Computed values

Within RPBE, Au at the Σ3 (111)[1-10] symmetric tilt grain boundary in fcc Cu (one solute atom per 0.66 nm²) (remark: the same calculation in r2SCAN missed its lab check) is found to have a segregation energy at the most stable site, relative to a substitutional site in bulk Cu (negative = favorable segregation) of 0.01 eV.
Within r2SCAN, Ta at the coincidence boundary between Cu (111) and 3C-SiC (-1-1-1) terminated by C (Cu-site substitutional solute 0.5 Å off the interface plane, 1 solute per 0.72 nm², 13:9 surface-cell ratio, 13.9° in-plane rotation, SiC under -1.4% and -1.4% strain) (remark: not checked against measurements; an idealized interface, with no sites tried inside the SiC) is found to have an E$_{seg}$ relative to a substitutional site in bulk Cu (negative if bound) of -1.22 eV.